DFT results

* Ni2AuIn2 [P3m1]: DFT (PBEsol) density 10.89 g/cm³, avg. NN distance r<sub>NN</sub> 2.561 Å, lattice parameter a 4.284 Å, unit-cell parameter c 5.219 Å, mean distance d<sub>avg</sub> of the 11 nearest atoms from the Au site 2.816 Å
* CGa4F6O [R3m], at 1 GPa: HSE06+D3 density 3.312 g/cm³, avg. NN distance r<sub>NN</sub> 1.700 Å, average distance from the F site to its first coordination shell 1.787 Å
* FeTa<sub>4</sub>Hf [C2/m, #12]: DFT (r2SCAN) density 15.16 g/cm³, avg. NN distance r<sub>NN</sub> 2.755 Å, lattice parameter a 10.15 Å, b 3.235 Å, unit-cell parameter c 6.815 Å, β (conventional cell) 110.2 deg
* CuTa<sub>5</sub> [C2/m, #12]: DFT (r2SCAN) density 15.49 g/cm³, avg. NN distance r<sub>NN</sub> 2.722 Å, lattice parameter a 9.490 Å, b 2.895 Å, unit-cell parameter c 8.370 Å, β (conventional cell) 115.4 deg
* Ta6NiAl [Pm-3]: DFT (r2SCAN) density 14.48 g/cm³, avg. NN distance r<sub>NN</sub> 2.617 Å, lattice parameter a 5.121 Å, mean distance d<sub>avg</sub> of the 14 nearest atoms from the Ta site 2.976 Å
* Sr3Al2O6 [R-3c]: DFT (r2SCAN) density 4.072 g/cm³, avg. NN distance r<sub>NN</sub> 1.912 Å, lattice parameter a 9.761 Å, unit-cell parameter c 12.24 Å, mean distance d<sub>avg</sub> of the 3 nearest atoms from the Al site 1.696 Å
* PbGe3S2Te2 [R-3m]: DFT (r2SCAN) density 6.235 g/cm³, avg. NN distance r<sub>NN</sub> 2.870 Å, lattice parameter a 4.126 Å, unit-cell parameter c 40.34 Å, mean distance d<sub>avg</sub> of the 6 nearest atoms from the Pb site 2.968 Å
* ZnPdZr<sub>2</sub> [Fm-3m, #225]: DFT (PBEsol) density 8.116 g/cm³, avg. NN distance r<sub>NN</sub> 2.866 Å, lattice parameter a 6.618 Å, mean distance d<sub>avg</sub> of the 8 nearest atoms from the Zr site 2.866 Å
* Cu6SnTeS8 [F-43m]: DFT (r2SCAN) density 4.744 g/cm³, avg. NN distance r<sub>NN</sub> 2.351 Å, lattice parameter a 10.74 Å, mean distance d<sub>avg</sub> of the 4 nearest atoms from the Te site 2.582 Å
* MgCd5O6 [P31m]: DFT (PBEsol) density 6.168 g/cm³, avg. NN distance r<sub>NN</sub> 2.096 Å, lattice parameter a 6.150 Å, unit-cell parameter c 5.608 Å, mean distance d<sub>avg</sub> of the 4 nearest atoms from the Mg site 1.984 Å
* Na2BeGeSb2 [P3m1]: DFT (r2SCAN) density 3.978 g/cm³, avg. NN distance r<sub>NN</sub> 2.788 Å, lattice parameter a 4.106 Å, unit-cell parameter c 10.61 Å, mean distance d<sub>avg</sub> of the 3 nearest atoms from the Sb site 2.547 Å
* Al<sub>5</sub>CoNi<sub>2</sub> [Imm2, #44]: DFT (r2SCAN) density 5.124 g/cm³, avg. NN distance r<sub>NN</sub> 2.551 Å, lattice parameter a 3.553 Å, b 3.676 Å, unit-cell parameter c 15.44 Å, mean distance d<sub>avg</sub> of the 12 nearest atoms from the Co site 2.609 Å